Simulation summary

silver dichromate [#2] by r2SCAN → magnetic moment per atom 0.00 μ_B/atom
cubic indium phosphide [#216] by HSE06 with spin-orbit coupling where it matters, over all directions → electron band mass 0.10 m_0; vs experiment: electron mass 0.077 m_e (zincblende, 300 K)
CaY3O2N2 (101) surface [#12] by r2SCAN → surface energy per unit area 1.05 J m-2
Cu3TiTa3O11 [Cc], temperature: 300 by HSE06 → orientation-averaged phonon thermal conductivity at 300 K excluding phonon-isotope scattering (BTE with the HSE06 hybrid functional) 2.07 W/(m·K), four-phonon scattering fraction for heat-carrying phonons at 300 K (BTE, HSE06) 17.4 %, phonon mean free path at 50% cumulative lattice thermal conductivity at 300 K (BTE, HSE06) 7.7 nm
Ti4O5F [#5] by r2SCAN → calculated electronic band gap 0.44 eV
Cs2NaP3O9 [#198], temperature: 300 by r2SCAN → phonon thermal conductivity κph in the direction where it is highest, from the Boltzmann equation with r2SCAN at 300 K 0.39 W/(m·K), directionally averaged lattice thermal conductivity κl at 300 K for a monoisotopic composition (Peierls–Boltzmann equation, r2SCAN) 0.39 W/(m·K), fractional four-phonon contribution to the inverse lifetime of heat-carrying phonons at 300 K from Boltzmann transport theory at the r2SCAN level 16.0 %, phonon mean free path at 50% cumulative lattice thermal conductivity at 300 K (BTE, r2SCAN) 11.3 nm, κph,a (300 K, r2SCAN BTE) 0.39 W/(m·K), lattice thermal conductivity along the b axis at 300 K (BTE, r2SCAN) 0.39 W/(m·K)
MgZnO2 [#26] by r2SCAN → atomic volume 11.8 Å³ per atom
Ca2N [R-3m], spin-orbit: if heavy by r2SCAN → electrical resistivity of a square nanowire 8 nm wide at 300 K (r2SCAN, with any SOC correction) 26.2 μΩ·cm
CaGe2S2 [#166] by r2SCAN+rVV10 → magnetic moment per atom 0.00 μ_B/atom
Zn3GaO4 [I-42m] by r2SCAN → calculated electronic band gap 0.00 eV
MgIr2S4 [#227] by r2SCAN → shear modulus 45 GPa, Young's modulus 120 GPa
Ba17O16 [#87] by optB86b-vdW → mass density 6.00 g/cc, formation energy with respect to competing phases 14 meV per atom, electronic DOS g(EF) 0.14 per eV per atom